Calculated properties

compound; space group; system; method; remark; result
ZrScCu4Ag6; Pmm2; 1 + 1 superlattice; MS-PBEl; -; density of electronic states g(E) within roughly 0.4 eV on either side of the Fermi level 0.495 states/eV per atom
Co2RuFeSc8; P422; (1+1) SL; DFT (PBEsol); -; density of electronic states g(E) within roughly 0.4 eV on either side of the Fermi level 1.070 states/eV per atom
Cr3Sn; Pm-3n; -; DFT (PBEsol); -; "density of electronic states g(E) within roughly 0.4 eV on either side of the Fermi level 0.958 states/eV per atom; maximum zone-centre vibrational frequency of the computational cell 299.8 cm^-1"
Pb2Pd2SeS; P21; (4+4) SL; r2SCAN meta-GGA; -; density of electronic states g(E) within roughly 0.4 eV on either side of the Fermi level 0.281 states/eV per atom
La4GePTe2; Cmmm; -; DFT-LDA; -; density of electronic states g(E) within roughly 0.4 eV on either side of the Fermi level 0.414 states/eV per atom
CoRh2W; Ama2; -; rev-vdW-DF2; -; "density of electronic states g(E) within roughly 0.4 eV on either side of the Fermi level 0.766 states/eV per atom; spin polarization near the Fermi level -4.02 %; maximum local spin moment 0.701 μB"
La2MgN2; I4/mmm; -; r2SCAN meta-GGA; -; density of electronic states g(E) within roughly 0.4 eV on either side of the Fermi level 0.336 states/eV per atom
PbMgLa2; Fm-3m; -; r2SCAN meta-GGA; doubtful: the average over energy may be far from the value at the Fermi level itself, and can even change the other way; density of electronic states g(E) within roughly 0.4 eV on either side of the Fermi level 0.806 states/eV per atom
BiCu2Ca2Sb; P-4m2; (2+2) SL; r²SCAN-L; -; density of electronic states g(E) within roughly 0.4 eV on either side of the Fermi level 0.058 states/eV per atom
Ru2BC; P-6m2; 3 + 3 superlattice; MS-PBEl; -; density of electronic states g(E) within roughly 0.4 eV on either side of the Fermi level 0.356 states/eV per atom
Cu4Rh; I4/m; -; r2SCAN meta-GGA; doubtful: the average over energy may be far from the value at the Fermi level itself, and can even change the other way; density of electronic states g(E) within roughly 0.4 eV on either side of the Fermi level 0.569 states/eV per atom
Ir3Ru3V2; R-3m; (2+2) SL; DFT (PBEsol); -; density of electronic states g(E) within roughly 0.4 eV on either side of the Fermi level 0.810 states/eV per atom
Cs2MoI6; P-3m1; -; SCAN; -; "density of electronic states g(E) within roughly 0.4 eV on either side of the Fermi level 0.578 states/eV per atom; spin polarization near the Fermi level 65.03 %; maximum local spin moment 1.990 μB"
Co8Fe2WNb; P-4m2; (1+1) SL; DFT-LDA; -; "density of electronic states g(E) within roughly 0.4 eV on either side of the Fermi level 1.395 states/eV per atom; spin polarization near the Fermi level -45.13 %; maximum local spin moment 2.376 μB"
A15 Nb3Sb; -; -; DFT (PBEsol); -; density of electronic states g(E) within roughly 0.4 eV on either side of the Fermi level 0.746 states/eV per atom
ordered Pd2Ge0.5Si0.5; P4/mmm; -; MS2; -; density of electronic states g(E) within roughly 0.4 eV on either side of the Fermi level 0.363 states/eV per atom
Ga4Pt4YLa; P4mm; (1+1) SL; WC; -; density of electronic states g(E) within roughly 0.4 eV on either side of the Fermi level 0.580 states/eV per atom
Cu2Ir4TiZr; P4/mmm; (2+2) SL; r2SCAN meta-GGA; doubtful: the average over energy may be far from the value at the Fermi level itself, and can even change the other way; density of electronic states g(E) within roughly 0.4 eV on either side of the Fermi level 0.715 states/eV per atom
ZrBaAs2; P63/mmc; -; HSE06 hybrid DFT; -; density of electronic states g(E) within roughly 0.4 eV on either side of the Fermi level 0.125 states/eV per atom
Ni3Co3Ir2; Pmm2; (1+1) SL; HSE06 hybrid DFT; -; "density of electronic states g(E) within roughly 0.4 eV on either side of the Fermi level 0.356 states/eV per atom; spin polarization near the Fermi level -7.28 %; maximum local spin moment 2.252 μB"
Ti2ON; P-62m; (1+1) SL; AM05; -; density of electronic states g(E) within roughly 0.4 eV on either side of the Fermi level 0.548 states/eV per atom
Ti2Si; P4/nmm; -; v2-sregTM; -; density of electronic states g(E) within roughly 0.4 eV on either side of the Fermi level 0.881 states/eV per atom
MAX-phase V2CGe; -; -; DFT (PBEsol); -; density of electronic states g(E) within roughly 0.4 eV on either side of the Fermi level 0.663 states/eV per atom
Mg4PdPtCu6; R-3m; 1 + 1 superlattice; HSE06 hybrid DFT; -; density of electronic states g(E) within roughly 0.4 eV on either side of the Fermi level 0.212 states/eV per atom
RhCaSi; P4/nmm; -; r2SCAN meta-GGA; -; density of electronic states g(E) within roughly 0.4 eV on either side of the Fermi level 0.490 states/eV per atom
Cu6SrBaSi2; P21/m; (2+2) SL; r²SCAN+SOC; -; density of electronic states g(E) within roughly 0.4 eV on either side of the Fermi level 0.420 states/eV per atom
HfTi2CrN4; Cm; -; WC; -; "density of electronic states g(E) within roughly 0.4 eV on either side of the Fermi level 0.303 states/eV per atom; spin polarization near the Fermi level -27.03 %; maximum local spin moment 1.225 μB"
RhRuHf2; P4/mmm; (1+1) SL; DFT (PBEsol); -; "density of electronic states g(E) within roughly 0.4 eV on either side of the Fermi level 0.699 states/eV per atom; arithmetic mean of the Voigt and Reuss shear moduli 66.56 GPa; polycrystalline Young's modulus (Hill) 180.2 GPa; ν (Hill average) 0.354; polycrystalline longitudinal sound velocity 4.577 km s⁻¹; transverse elastic wave velocity in the polycrystal 2.178 km s⁻¹"
AlTiW2Ta4; P4/mmm; (2+2) SL; r²SCAN+SOC; -; density of electronic states g(E) within roughly 0.4 eV on either side of the Fermi level 0.881 states/eV per atom
SnZrS2TeSe; Cc; (1+1) SL; DFT (PBEsol); -; density of electronic states g(E) within roughly 0.4 eV on either side of the Fermi level 0.241 states/eV per atom
GaAlIn2Zr2Ta2; P4mm; (1+1) SL; DFT (PBEsol); -; "density of electronic states g(E) within roughly 0.4 eV on either side of the Fermi level 0.509 states/eV per atom; arithmetic mean of the Voigt and Reuss shear moduli 58.84 GPa; polycrystalline Young's modulus (Hill) 153.4 GPa; single-crystal elastic constant C11 234.3 GPa; single-crystal elastic constant C12 68.37 GPa; single-crystal elastic constant C13 90.97 GPa"
NiCuCo2Mo4; Pmm2; (1+1) SL; AM05; -; density of electronic states g(E) within roughly 0.4 eV on either side of the Fermi level 0.852 states/eV per atom